Calculated properties

With PBEsol, we obtain for the (11$\bar{2}$0) facet of PbSiGe$_2$ [R3m, no. 160] (thickness t = 4.2 Å) an electron affinity χ of 4.42 eV.
Calculations on a neutral Cu vacancy (VCu) (site 1 of 6) in Cu$_6$SeS$_5$ [P3m1, no. 156] (36-atom supercell, elemental reference states) with MACE-MPA-0 (machine-learned potential) yield a formation energy of 0.47 eV.